DFT results

optB88-vdW//rev-vdW-DF2 predicts that conversion of the ring species cyclo[CCCH2CH2CCCH2CH2]* to cyclo[CCCH2CH2CCCH2CH]* with release of H* onto Ir(100) (remark: the same calculation in rev-vdW-DF2 missed its lab check) has a barrier height from the adsorbed reactant to the transition state of 0.91 eV. r2SCAN+rVV10//rev-vdW-DF2 gives the reaction Ru(PhEt)(chd)* → Ru(cyclo[CH2CHCHCHCHCH])(PhEt)* + H* on Ru(10-15) precovered with 5.9 NH per nm² (1.69 nm² cell, PhEt: ethylbenzene, chd: 1,3-cyclohexadiene) (remark: the same calculation in rev-vdW-DF2 missed its lab check on clean surfaces' barriers; a bond is so stretched that an adsorbate may be little more than its pieces; the layer rearranges into a higher form than its reference, and a lower one may exist; an adsorbate's ring lies on the surface, and has nearly left its metal; it may split as it lands; the barrier may be far too high, as the path may not begin at the reactant's lowest pose; the search may have missed a lower arrangement of the layer; the barrier may be too low, as DFT didn't follow the whole path) a barrier height from the adsorbed reactant to the transition state of 0.61 eV.